Computed values

## ScNaZr2O6 (I-42m, No. 121)
RPBE results
remark: doubtful: it includes the strain energy of another functional's geometry
formation energy from the elements: -2.9 eV atom⁻¹

## GaAlO3 (R3m, No. 160)
DFT (PBEsol) results
formation energy from the elements: -2.5 eV atom⁻¹

## brannerite-type cadmium metavanadate
DFT (PBE) results
remark: doubtful: it includes the strain energy of another functional's geometry
formation energy from the elements: -2.1 eV atom⁻¹

## Sr2LaBiO6 (P4/mmm, No. 123)
vdW-DF2 results
formation energy from the elements: -2.4 eV atom⁻¹

## ordered In0.8Al0.2P0.2Sb0.8 (P4mm, No. 99)
PET-OMAD-S (machine-learned potential) results
formation energy from the elements: 0.1 eV atom⁻¹

## TaTiSi4 (Amm2, No. 38)
PET-OMat-S (machine-learned potential) results
formation energy from the elements: -0.4 eV atom⁻¹

## RuTl3 (P42/mnm, No. 136)
DFT (r2SCAN) results
formation energy from the elements: 0.2 eV atom⁻¹

## TaWCN (R3m)
rSCAN results
remark: doubtful: it includes the strain energy of another functional's geometry
formation energy from the elements: -0.4 eV atom⁻¹

## W3Ta3PtAg (Pmmm)
r2SCAN+SOC results
formation energy from the elements: 0.1 eV atom⁻¹

## Mg4SnN4 (P-43m, No. 215)
PET-MAD-S 1.6 (machine-learned potential) results
formation energy from the elements: -0.5 eV atom⁻¹

## sodium lanthanum titanate (NaLaTi2O6) (I-42m, No. 121)
DFT-LDA results
remark: doubtful: it includes the strain energy of another functional's geometry
formation energy from the elements: -3.4 eV atom⁻¹

## TiBiAl2O6 (R32)
DFT (PBEsol) results
remark: doubtful: it includes the strain energy of another functional's geometry
formation energy from the elements: -2.5 eV atom⁻¹